According to r²SCAN, H4FeO2Br2 (C2/m) has a max. atomic spin moment ms of 3.514 Bohr magnetons.
According to HSE, BaCaMnO4 (I4mm) (+0.5% axial strain in the [001] direction) has a max. atomic spin moment ms of 2.704 Bohr magnetons.
According to rev-vdW-DF2, PtSSe (R-3m) (R-3m site ordering, fraction of unlike pairs = 38%) has an electronic DOS in a window of about ±0.4 eV centered on the Fermi energy of 0.234 states/eV per atom and a relative energy taking the R-3m atomic ordering with 25% unlike-species pairs as zero of 4.566 meV atom⁻¹.
According to PET-OMat-S (machine-learned potential), Rh7Al (Fm-3m) has an aggregate compressional wave velocity VP of 5.931 km s⁻¹, a polycrystalline transverse sound velocity of 3.319 km s⁻¹ and a Debye temperature ΘD from the average sound velocity of 456.8 K.
At the BLYP level, Ge4S3Te (C2/m) (remark: doubtful: it includes the strain energy of another functional's geometry) shows a heat of formation of -0.1 eV per atom.
According to PET-OMat-S (machine-learned potential), Fe2Pd2Ni3 (C2/m) has a lowest zone-centre optic mode frequency (negative when imaginary) of 122.1 cm-1.
According to HSE, Y4SnPTe2 (P2/m) (remark: doubtful: it includes the strain energy of another functional's geometry) has a heat of formation of -1.5 eV per atom.
At the LDA level, C14H12Br4 (P-1) (remark: doubtful) shows a direction-averaged hole mass mh (harmonic mean) of 2.221 mₑ.
At the GGA-PBEsol level, DyCo3B2 (P6/mmm) shows an a-axis lattice constant of 4.930 Å, a unit cell dimension c of 2.968 Å, a crystal density of 9.596 g/cm³ and a mean NN distance of 2.188 Å. Experiment gives it a = 5.028 Å (298 K).
At the MS-PBEl level, HfVSe2Te2 (Cm) (remark: doubtful) shows an electronic DOS in a window of about ±0.2 eV centered on the Fermi energy of 0.329 states/eV per atom.
At the AM05 level, Sc2W (I4/mmm) shows an electronic DOS in a window of about ±0.2 eV centered on the Fermi energy of 1.524 states/eV per atom and an average band velocity magnitude at EF of 3.044 10⁵ m/s.
At the HSE03 level, LuCu4 (I4/m) (in the LuAg4 lattice) shows a calculated band gap Eg of 0.0 eV.